r2SCAN+D3(BJ) predicts that NaLi5ZnGa2 (Cm) (remark: doubtful: it includes the strain energy of another functional's geometry) has a mixing energy relative to Na6ZnGa2 and Li6ZnGa2 in the C2/m structure of 13.27 meV per atom.